Relaxed structures from a DFT study of these cases:
- a Si vacancy with added H near the interface of nitrided SiO2 on 4H-SiC(11-20)
- a Si vacancy near the interface of nitrided SiO2 on 4H-SiC(11-20)

They can include metastable forms and reference structures, such as a clean host or a free molecule. Learned potentials proposed many of the starting structures, and made any amorphous part.

A periodic cell (C68H5N12O60Si106, charge -2, net moment 1 μB), relaxed in r2SCAN:
251
Lattice="10.6618 0 0 0 10.0772 0 0.2082 1.0451 27.3764" pbc="T T T"
Si 2.634 0.17 0.609
C 2.72 2.131 0.563
Si 0.944 2.881 0.645
Si 8.012 0.402 0.738
Si 9.948 5.386 0.692
Si 6.195 7.816 0.717
C 6.3 9.69 0.702
Si 6.264 2.853 0.79
Si 4.585 5.287 0.784
Si 0.934 7.841 0.779
N 1.003 9.605 0.848
N 7.851 2.153 0.907
N 0.875 4.645 0.851
N 6.21 4.607 0.894
N 4.619 7.04 0.9
N 10.007 7.138 0.895
C 0.038 2.128 2.132
C 8.931 4.668 2.124
C 7.203 7.172 2.145
C 3.617 9.66 2.127
Si 0.074 0.238 2.179
Si 5.374 0.264 2.208
C 5.344 2.147 2.244
Si 3.58 2.746 2.212
Si 8.908 2.778 2.185
C 3.58 4.643 2.219
Si 1.816 5.273 2.212
Si 7.161 5.284 2.205
C 1.873 7.154 2.218
Si 3.644 7.753 2.214
Si 8.978 7.799 2.188
C 8.96 9.701 2.157
Si 2.717 0.22 3.722
Si 8.067 0.249 3.747
C 2.69 2.119 3.726
Si 0.915 2.753 3.734
C 0.932 4.646 3.747
Si 9.819 5.285 3.739
C 9.829 7.186 3.746
Si 6.297 7.8 3.738
C 0.936 9.688 3.739
C 6.283 9.693 3.727
C 8.061 2.153 3.75
Si 6.268 2.769 3.773
C 6.283 4.662 3.757
Si 4.492 5.276 3.772
C 4.515 7.177 3.761
Si 0.955 7.795 3.763
Si 0.058 0.24 5.295
Si 5.393 0.241 5.286
C 0.047 2.135 5.274
C 5.379 2.137 5.286
Si 3.598 2.753 5.287
Si 8.935 2.763 5.303
C 3.602 4.642 5.288
C 8.937 4.653 5.274
Si 1.824 5.275 5.297
Si 7.161 5.286 5.302
C 1.84 7.172 5.283
C 7.174 7.179 5.261
Si 3.619 7.797 5.299
Si 8.948 7.801 5.296
C 3.612 9.687 5.262
C 8.943 9.69 5.277
C 2.713 2.134 6.818
C 8.046 2.139 6.829
Si 0.937 2.759 6.83
Si 6.268 2.764 6.839
C 0.939 4.647 6.822
C 6.274 4.652 6.826
Si 4.498 5.279 6.838
Si 9.826 5.284 6.835
C 4.505 7.175 6.817
C 9.835 7.177 6.818
Si 0.949 7.797 6.833
Si 6.282 7.802 6.817
C 0.946 9.687 6.825
C 6.275 9.69 6.808
Si 2.722 10.317 6.828
Si 8.052 10.32 6.836
C 1.849 7.174 8.343
C 7.161 7.185 8.321
C 5.38 2.132 8.351
C 10.71 2.135 8.357
Si 3.608 2.76 8.375
Si 8.931 2.763 8.388
C 3.607 4.648 8.358
C 8.936 4.651 8.362
Si 1.833 5.281 8.37
Si 7.159 5.298 8.384
Si 3.624 7.797 8.374
Si 8.937 7.795 8.375
C 3.611 9.688 8.355
C 8.942 9.689 8.36
Si 5.394 10.314 8.373
Si 10.715 10.317 8.384
C 2.711 2.135 9.903
C 8.042 2.135 9.915
Si 0.935 2.756 9.911
Si 6.26 2.768 9.905
C 0.939 4.644 9.893
C 6.269 4.641 9.893
Si 4.509 5.284 9.908
Si 9.819 5.289 9.918
C 4.514 7.177 9.892
C 9.86 7.179 9.881
Si 0.955 7.797 9.889
Si 6.31 7.785 9.942
C 0.949 9.687 9.916
C 6.279 9.685 9.885
Si 2.726 10.317 9.919
Si 8.047 10.312 9.923
C 7.254 7.108 11.3
C 10.713 2.123 11.438
C 5.371 2.163 11.41
Si 3.605 2.769 11.45
C 8.936 4.628 11.45
C 3.619 4.651 11.427
Si 1.843 5.277 11.427
Si 7.16 5.327 11.438
C 1.847 7.181 11.398
Si 3.647 7.809 11.444
Si 8.915 7.784 11.435
C 3.61 9.703 11.447
C 8.939 9.687 11.446
Si 8.927 2.748 11.479
Si 5.423 10.312 11.459
Si 10.706 10.301 11.478
C 2.674 2.148 13.032
C 8.046 2.138 13.047
Si 0.903 2.723 13.004
Si 6.254 2.756 12.988
C 0.941 4.63 12.972
C 6.28 4.662 13.022
Si 4.5 5.291 12.99
Si 9.848 5.286 12.953
C 4.381 7.121 12.997
C 9.894 7.168 12.956
Si 0.996 7.787 12.963
C 6.277 9.833 12.956
Si 2.714 10.338 12.998
Si 8.013 10.275 13.013
C 0.956 9.676 13.071
H 6.725 7.578 13.906
N 10.598 2.002 14.326
N 5.22 2.187 14.294
N 3.5 4.626 14.317
N 2.009 7.119 14.254
Si 5.366 10.473 14.333
Si 1.903 5.375 14.399
N 9.015 9.574 14.358
Si 9.011 2.764 14.525
Si 3.65 2.883 14.464
Si 7.255 5.353 14.478
N 7.405 7.081 14.489
Si 8.97 7.811 14.455
Si 3.604 7.854 14.473
C 3.651 9.712 14.486
Si 10.592 10.326 14.541
C 9.025 4.661 14.555
H 3.128 10.077 15.379
O 6.316 10.161 15.612
O 0.959 5.124 15.735
O 9.76 7.116 15.749
H 8.446 2.27 15.804
O 6.482 4.823 15.822
Si 10.022 5.498 15.894
O 4.176 7.338 15.92
O 3.114 2.526 15.999
O 0.444 9.906 16.083
O 4.158 4.676 17.149
Si 5.75 5.019 17.216
Si 6.399 10.015 17.167
Si 3.33 3.316 17.399
O 9.572 5.054 17.405
Si 4.664 7.582 17.424
O 7.795 9.345 17.588
O 5.175 9.093 17.68
Si 0.538 9.967 17.698
O 5.859 6.538 17.754
O 6.43 1.383 17.857
O 0.405 1.434 18.148
O 1.909 3.586 18.108
O 6.392 3.993 18.294
O 1.959 9.419 18.263
O 4.208 2.486 18.506
O 3.464 7.326 18.493
O 10.095 9.152 18.593
Si 5.812 2.557 18.733
Si 0.953 2.66 19.016
Si 9.891 5.019 18.974
Si 8.536 9.29 19.004
O 0.452 6.038 19.325
Si 2.758 8.504 19.331
O 10.332 3.538 19.464
O 7.903 8.032 19.806
O 8.638 5.492 19.907
O 8.266 10.588 19.961
O 3.927 9.342 20.074
O 1.818 2.153 20.29
O 6.274 2.331 20.261
O 1.804 7.906 20.508
Si 0.675 6.787 20.74
Si 8.448 6.865 20.761
Si 7.198 1.205 20.963
O 9.914 7.397 21.242
Si 4.558 9.784 21.481
O 6.145 10.143 21.476
Si 2.351 1.832 21.758
O 3.746 1.04 21.883
O 1.05 5.715 21.91
O 7.478 6.625 22.03
O 8.055 1.96 22.126
O 1.173 0.974 22.483
O 4.303 8.579 22.535
O 2.642 3.168 22.636
O 9.689 4.116 22.649
O 7.009 4.221 22.942
Si 8.331 3.276 23.035
Si 0.186 5.16 23.165
Si 6.85 5.8 23.286
O 5.311 6.307 23.551
Si 4.942 7.883 23.839
O 10.181 6.369 23.976
O 6.395 8.534 24.053
Si 1.024 10.843 24.078
Si 2.314 3.393 24.204
O 1.203 4.548 24.255
O 10.136 10.718 24.445
O 1.915 9.588 24.526
O 8.591 2.79 24.568
O 7.694 5.988 24.667
O 1.644 2.061 24.829
O 8.886 8.263 25.047
O 7.561 10.527 25.005
O 3.603 3.746 25.092
Si 9.1 6.663 25.121
O 4.009 8.222 25.132
Si 8.895 1.336 25.198
Si 7.43 8.939 25.199
Si 2.854 9.172 25.778
Si 4.042 3.993 26.63
O 9.538 6.126 26.58
O 6.9 8.405 26.618
O 3.395 10.493 26.613
O 9.164 1.317 26.782
O 5.596 3.476 26.829
H 0.415 3.619 26.781
O 4.113 5.623 26.843
O 1.885 8.368 26.792
H 5.969 11.084 27.189

A periodic cell (C68H5N12O60Si106, charge -2, net moment 1 μB), relaxed in r2SCAN:
251
Lattice="10.6618 0 0 0 10.0772 0 0.2082 1.0451 27.3764" pbc="T T T"
Si 2.627 0.174 0.604
C 2.713 2.135 0.559
Si 0.937 2.886 0.641
Si 8.005 0.406 0.733
Si 9.941 5.391 0.687
Si 6.188 7.821 0.712
C 6.293 9.695 0.697
Si 6.257 2.858 0.786
N 0.867 4.649 0.846
Si 4.578 5.291 0.78
Si 0.927 7.845 0.774
N 0.995 9.61 0.842
N 7.844 2.157 0.902
N 6.203 4.612 0.889
N 4.612 7.045 0.894
N 9.999 7.143 0.889
C 0.03 2.132 2.127
C 8.924 4.673 2.119
C 7.196 7.176 2.14
C 3.609 9.664 2.122
Si 0.067 0.243 2.175
Si 5.367 0.269 2.203
C 5.337 2.152 2.24
Si 3.572 2.751 2.208
Si 8.9 2.782 2.181
C 3.573 4.647 2.214
Si 1.809 5.277 2.207
Si 7.153 5.289 2.2
C 1.865 7.159 2.214
Si 3.637 7.757 2.21
Si 8.97 7.804 2.183
C 8.953 9.706 2.152
Si 2.709 0.225 3.718
Si 8.059 0.254 3.743
C 2.683 2.124 3.721
C 8.053 2.157 3.746
Si 0.907 2.758 3.729
C 0.924 4.651 3.743
Si 9.811 5.289 3.735
C 9.82 7.191 3.742
Si 6.289 7.805 3.732
C 0.928 9.693 3.734
C 6.276 9.698 3.721
Si 6.26 2.774 3.769
C 6.275 4.667 3.752
Si 4.485 5.28 3.767
C 4.507 7.181 3.756
Si 0.947 7.799 3.759
Si 0.05 0.245 5.291
Si 5.385 0.246 5.28
C 5.371 2.142 5.281
C 10.701 2.139 5.27
Si 3.59 2.758 5.283
Si 8.927 2.768 5.299
C 3.594 4.647 5.283
C 8.928 4.657 5.27
Si 1.816 5.28 5.293
Si 7.152 5.291 5.298
C 1.831 7.177 5.279
C 7.166 7.184 5.255
Si 3.611 7.802 5.294
Si 8.939 7.805 5.293
C 3.604 9.692 5.257
C 8.935 9.695 5.275
C 2.705 2.139 6.812
C 8.038 2.144 6.825
Si 0.93 2.764 6.825
Si 6.26 2.77 6.834
C 0.93 4.652 6.818
C 6.267 4.657 6.821
Si 4.491 5.284 6.833
Si 9.817 5.289 6.832
C 4.496 7.18 6.812
C 9.826 7.182 6.815
Si 0.94 7.801 6.829
Si 6.273 7.806 6.811
C 0.937 9.692 6.822
C 6.266 9.695 6.802
Si 2.714 10.322 6.824
Si 8.042 10.325 6.833
C 5.372 2.137 8.345
C 1.839 7.179 8.339
C 7.151 7.191 8.313
C 10.702 2.14 8.352
Si 3.601 2.765 8.369
Si 8.923 2.768 8.383
C 3.599 4.653 8.353
C 8.928 4.656 8.359
Si 1.825 5.285 8.366
Si 7.151 5.305 8.383
Si 3.615 7.801 8.368
Si 8.927 7.797 8.373
C 3.602 9.693 8.351
C 8.933 9.692 8.359
Si 5.385 10.319 8.366
Si 10.705 10.322 8.38
C 2.703 2.14 9.898
C 8.036 2.138 9.912
Si 0.929 2.762 9.904
Si 6.251 2.778 9.9
C 0.932 4.649 9.889
C 6.263 4.648 9.891
Si 4.503 5.287 9.904
Si 9.81 5.295 9.916
C 4.502 7.181 9.885
C 9.851 7.184 9.88
Si 0.943 7.799 9.886
Si 6.3 7.787 9.938
C 0.938 9.691 9.914
C 6.268 9.691 9.879
Si 2.715 10.323 9.913
Si 8.036 10.317 9.916
C 7.243 7.109 11.284
C 10.709 2.127 11.434
C 5.362 2.172 11.402
Si 3.6 2.778 11.443
C 8.93 4.632 11.448
C 3.614 4.656 11.423
Si 1.84 5.281 11.422
Si 7.148 5.334 11.45
C 1.834 7.186 11.396
Si 3.637 7.809 11.437
Si 8.896 7.773 11.438
C 3.593 9.705 11.442
Si 5.403 10.325 11.444
Si 8.923 2.759 11.471
C 8.938 9.683 11.451
Si 10.702 10.308 11.473
C 6.256 9.853 12.932
Si 7.962 10.299 12.935
C 2.673 2.146 13.028
C 8.047 2.138 13.04
Si 0.91 2.733 12.991
Si 6.248 2.771 12.987
C 0.942 4.634 12.965
C 6.285 4.665 13.028
Si 4.513 5.293 12.988
Si 9.839 5.273 12.959
C 4.369 7.119 12.983
C 9.874 7.169 12.956
Si 0.983 7.77 12.971
Si 2.716 10.337 12.999
C 0.941 9.666 13.078
N 2.008 7.112 14.249
N 10.613 1.999 14.319
N 5.216 2.183 14.29
N 3.506 4.623 14.31
Si 5.37 10.476 14.324
Si 1.913 5.367 14.396
N 8.986 9.574 14.42
Si 9.022 2.769 14.514
Si 3.651 2.886 14.463
Si 7.25 5.404 14.517
Si 8.905 7.655 14.48
Si 3.611 7.841 14.466
C 3.659 9.705 14.489
Si 10.661 10.35 14.548
C 9.042 4.636 14.56
N 7.392 7.051 14.633
H 8.425 9.857 15.232
H 3.14 10.069 15.385
O 6.367 10.191 15.597
O 0.991 5.076 15.736
O 9.886 7.104 15.733
H 8.472 2.214 15.782
O 6.47 4.725 15.813
Si 10.056 5.475 15.891
O 4.141 7.316 15.921
O 3.11 2.523 15.997
O 0.429 9.922 16.098
O 4.153 4.673 17.154
Si 5.756 4.99 17.199
Si 6.389 10.015 17.16
Si 3.32 3.319 17.396
O 9.59 5.036 17.402
Si 4.673 7.551 17.406
O 5.183 9.071 17.643
O 7.815 9.381 17.561
O 5.871 6.515 17.726
Si 0.55 9.966 17.717
O 6.394 1.37 17.869
O 1.898 3.588 18.105
O 0.411 1.429 18.166
O 6.377 3.983 18.312
O 1.972 9.406 18.255
O 4.185 2.483 18.512
O 3.488 7.316 18.5
O 10.098 9.15 18.594
Si 5.787 2.553 18.745
Si 0.955 2.665 19.025
Si 9.898 5.017 18.97
Si 8.537 9.298 18.994
O 0.458 6.039 19.32
Si 2.776 8.495 19.327
O 10.334 3.538 19.477
O 7.896 8.033 19.778
O 8.641 5.497 19.896
O 8.259 10.59 19.953
O 3.94 9.346 20.064
O 1.826 2.157 20.293
O 6.253 2.319 20.27
O 1.811 7.909 20.501
Si 0.675 6.795 20.732
Si 8.446 6.872 20.742
Si 7.194 1.203 20.964
O 9.912 7.411 21.221
Si 4.562 9.782 21.479
O 6.151 10.134 21.483
Si 2.357 1.833 21.76
O 3.749 1.037 21.882
O 1.046 5.727 21.906
O 7.477 6.635 22.014
O 8.057 1.964 22.118
O 1.174 0.977 22.48
O 4.297 8.576 22.528
O 2.647 3.169 22.637
O 9.689 4.122 22.644
O 7.011 4.228 22.925
Si 8.331 3.281 23.027
Si 0.185 5.167 23.16
Si 6.85 5.808 23.271
O 5.311 6.31 23.54
Si 4.937 7.884 23.834
O 10.18 6.378 23.971
O 6.388 8.538 24.049
Si 1.02 10.848 24.075
Si 2.312 3.397 24.202
O 1.202 4.554 24.248
O 10.13 10.725 24.438
O 1.909 9.592 24.524
O 8.585 2.796 24.56
O 7.693 5.994 24.652
O 1.639 2.066 24.826
O 8.88 8.27 25.04
O 7.554 10.532 24.995
O 3.6 3.75 25.09
Si 9.096 6.67 25.114
O 4.002 8.222 25.125
Si 8.888 1.342 25.192
Si 7.424 8.944 25.193
Si 2.848 9.175 25.774
Si 4.036 3.998 26.627
O 9.531 6.132 26.574
O 6.894 8.411 26.612
O 3.389 10.496 26.608
O 9.156 1.322 26.775
O 5.59 3.48 26.825
H 0.407 3.623 26.776
O 4.106 5.627 26.839
O 1.879 8.371 26.788
H 5.962 11.089 27.184

A periodic cell (C68H5N12O60Si106, charge -2, net moment 1 μB), relaxed in r2SCAN:
251
Lattice="10.6618 0 0 0 10.0772 0 0.2082 1.0451 27.3764" pbc="T T T"
Si 2.633 0.177 0.605
C 2.72 2.14 0.562
Si 0.944 2.893 0.643
Si 8.011 0.412 0.738
Si 9.947 5.396 0.694
Si 6.196 7.826 0.716
C 6.298 9.701 0.7
Si 6.264 2.865 0.792
Si 4.584 5.298 0.784
Si 0.932 7.85 0.778
N 1.001 9.615 0.844
N 7.851 2.164 0.906
N 6.21 4.619 0.895
N 0.874 4.656 0.852
N 4.618 7.052 0.896
N 10.004 7.149 0.894
C 0.036 2.14 2.13
C 8.928 4.681 2.124
C 7.2 7.185 2.149
C 3.614 9.672 2.125
Si 0.072 0.251 2.177
Si 5.372 0.276 2.207
C 5.343 2.16 2.245
Si 3.578 2.758 2.213
Si 8.906 2.79 2.186
C 3.578 4.655 2.218
Si 1.814 5.285 2.213
Si 7.158 5.298 2.207
C 1.87 7.167 2.218
Si 3.642 7.765 2.213
Si 8.975 7.812 2.188
C 8.958 9.714 2.157
Si 2.713 0.234 3.721
Si 8.063 0.264 3.747
C 2.687 2.134 3.725
Si 0.911 2.768 3.733
C 0.928 4.661 3.747
Si 9.815 5.299 3.74
C 9.824 7.2 3.748
Si 6.292 7.815 3.741
C 0.932 9.703 3.738
C 6.279 9.707 3.727
C 8.057 2.167 3.75
Si 6.264 2.783 3.774
C 6.279 4.677 3.758
Si 4.488 5.29 3.772
C 4.51 7.191 3.76
Si 0.951 7.81 3.763
Si 0.053 0.257 5.295
Si 5.387 0.258 5.286
C 0.042 2.151 5.274
C 5.374 2.154 5.287
Si 3.592 2.769 5.288
Si 8.93 2.78 5.304
C 3.596 4.659 5.288
C 8.931 4.669 5.274
Si 1.818 5.291 5.298
Si 7.155 5.302 5.304
C 1.832 7.189 5.284
C 7.167 7.196 5.269
Si 3.612 7.814 5.297
Si 8.941 7.818 5.298
C 3.606 9.704 5.261
C 8.937 9.707 5.278
Si 8.046 0.263 6.838
C 2.707 2.152 6.818
C 8.04 2.159 6.83
Si 0.931 2.777 6.832
Si 6.262 2.782 6.839
C 0.932 4.665 6.822
C 6.267 4.671 6.826
Si 4.489 5.298 6.839
Si 9.819 5.302 6.835
C 4.493 7.194 6.816
C 9.824 7.196 6.821
Si 0.939 7.816 6.834
Si 6.269 7.821 6.822
C 0.939 9.706 6.825
C 6.268 9.709 6.81
Si 2.715 10.336 6.83
C 1.829 7.195 8.346
C 7.153 7.204 8.335
C 5.374 2.157 8.351
C 10.704 2.156 8.358
Si 3.6 2.779 8.379
Si 8.926 2.781 8.391
C 3.598 4.668 8.357
C 8.929 4.671 8.36
Si 1.823 5.301 8.372
Si 7.153 5.313 8.383
Si 3.606 7.819 8.37
Si 8.927 7.821 8.376
C 3.603 9.709 8.356
C 8.935 9.711 8.362
Si 5.384 10.34 8.372
Si 10.71 10.338 8.387
C 2.704 2.154 9.906
C 8.039 2.158 9.92
Si 0.931 2.778 9.914
Si 6.255 2.791 9.908
C 0.93 4.666 9.892
C 6.267 4.671 9.895
Si 4.497 5.304 9.909
Si 9.812 5.307 9.918
C 4.493 7.197 9.879
C 9.828 7.2 9.885
Si 0.936 7.819 9.898
Si 6.262 7.833 9.917
C 0.942 9.709 9.916
C 6.271 9.715 9.884
Si 2.721 10.336 9.928
Si 8.046 10.338 9.931
C 7.267 7.129 11.267
C 5.367 2.193 11.406
C 10.714 2.15 11.442
C 3.608 4.666 11.425
C 8.928 4.657 11.447
Si 1.837 5.308 11.426
C 1.821 7.206 11.395
Si 3.603 2.793 11.452
Si 8.925 2.772 11.49
Si 7.142 5.307 11.47
Si 3.642 7.811 11.459
Si 8.95 7.834 11.468
C 3.608 9.724 11.454
C 8.944 9.719 11.454
Si 5.42 10.346 11.464
Si 10.713 10.331 11.486
C 4.444 7.142 12.918
C 6.3 9.898 12.938
C 2.68 2.178 13.05
Si 0.901 2.742 13.017
Si 6.262 2.785 12.991
C 0.937 4.651 12.964
C 6.276 4.686 13.03
Si 9.837 5.314 12.964
Si 4.507 5.364 12.955
C 9.872 7.197 12.971
Si 0.971 7.81 12.973
Si 8.028 10.305 13.036
Si 2.727 10.353 13.015
C 8.059 2.17 13.057
C 0.963 9.701 13.077
N 10.607 2.018 14.334
N 5.212 2.217 14.284
N 1.974 7.155 14.275
Si 3.605 7.836 14.289
Si 5.396 10.499 14.328
N 3.511 4.703 14.37
Si 1.866 5.41 14.387
N 9.017 9.601 14.372
Si 9.026 2.801 14.534
Si 3.658 2.924 14.473
Si 7.273 5.455 14.491
Si 8.891 7.809 14.504
C 3.693 9.68 14.511
Si 10.588 10.339 14.545
C 9.042 4.679 14.553
N 7.4 7.098 14.606
H 3.145 10.015 15.399
H 4.039 6.013 15.593
O 6.369 10.327 15.624
O 0.964 5.129 15.741
O 9.862 7.174 15.747
H 8.462 2.301 15.814
O 6.478 4.751 15.783
O 4.161 7 15.822
Si 10.024 5.55 15.88
O 3.125 2.533 16.008
O 0.472 9.921 16.082
Si 6.37 9.91 17.126
O 4.207 4.632 17.169
Si 5.835 4.873 17.21
Si 3.313 3.303 17.416
O 9.544 5.092 17.387
Si 4.681 7.381 17.39
O 5.123 8.905 17.387
O 7.76 9.264 17.589
Si 0.555 9.951 17.69
O 5.89 6.396 17.782
O 6.227 1.118 18.065
O 1.891 3.608 18.103
O 0.449 1.414 18.159
O 6.448 3.789 18.229
O 1.972 9.37 18.26
O 3.432 7.223 18.4
O 4.151 2.492 18.565
O 10.088 9.159 18.577
Si 5.753 2.444 18.79
Si 9.87 5.025 18.946
Si 0.933 2.674 19.008
Si 8.53 9.286 18.995
O 0.452 6.016 19.31
Si 2.787 8.423 19.28
O 10.288 3.531 19.417
O 7.912 8.046 19.838
O 8.631 5.502 19.899
O 8.265 10.6 19.936
O 4.037 9.181 19.99
O 1.776 2.211 20.309
O 6.248 2.327 20.32
O 1.853 7.844 20.481
Si 0.693 6.755 20.725
Si 8.467 6.867 20.77
Si 7.198 1.184 20.966
O 9.944 7.386 21.235
Si 4.578 9.708 21.417
O 6.156 10.1 21.456
O 3.715 0.953 21.727
Si 2.356 1.806 21.735
O 1.059 5.681 21.894
O 7.505 6.619 22.044
O 8.059 1.929 22.134
O 1.182 0.963 22.483
O 4.307 8.55 22.517
O 2.729 3.097 22.649
O 9.694 4.091 22.631
O 7.018 4.207 22.932
Si 8.336 3.256 23.028
Si 0.194 5.128 23.149
Si 6.862 5.785 23.288
O 5.324 6.295 23.548
Si 4.947 7.871 23.833
O 10.193 6.332 23.976
O 6.395 8.528 24.054
Si 1.036 10.831 24.079
Si 2.348 3.362 24.197
O 1.225 4.506 24.215
O 1.924 9.573 24.52
O 10.149 10.712 24.452
O 8.599 2.782 24.563
O 7.702 5.965 24.671
O 1.667 2.041 24.833
O 8.889 8.244 25.026
O 7.574 10.516 24.997
O 3.618 3.745 25.096
Si 9.109 6.645 25.115
O 4.013 8.215 25.125
Si 8.903 1.33 25.199
Si 7.439 8.929 25.194
Si 2.86 9.167 25.778
Si 4.046 4.001 26.633
O 9.544 6.127 26.581
O 6.915 8.409 26.621
O 3.396 10.492 26.611
O 9.164 1.322 26.782
O 5.6 3.486 26.831
H 0.417 3.631 26.777
O 4.114 5.631 26.842
O 1.886 8.371 26.794
H 5.968 11.095 27.187
